DFT results

When LuAuAl (P-62m, hexagonal) (r2SCAN structure) is calculated with LAK + Boltzmann transport with a constant relaxation time (remark: the same calculation in r2SCAN missed its lab check on Hall coefficients for a constant mean free path; so anisotropic that a polycrystal's value can lie far from the mean), the ordinary R_H at 295 K (H ∥ a, low-field limit, negative if electron-like) is 3.65 ×10⁻¹⁰ m³/C, the 295 K low-field ordinary Hall coefficient (B along c, electrons negative, holes positive) is 10.8 ×10⁻¹⁰ m³/C and the ordinary Hall coefficient R_0 in the weak-field limit at 295 K, averaged over directions (negative for electron-like carriers) is 6.03 ×10⁻¹⁰ m³/C.